Simulation summary

At the vdW-DF2 level, Ta2Pt3 in Fmmm shows a volume per atom of 17.8 Å³/atom.

At the PBEsol level, MnNa$_{3}$H$_{6}$ in R$\bar{3}$ (-3.6% biaxial strain in the (11-20) plane) shows a volume per atom of 10.1 Å³/atom.